Computed values

Q: What does PET-OMAD-S (machine-learned potential) give for HgCd4S2Te3 (R3m)?
A: The volume is 30.3 Å³ per atom.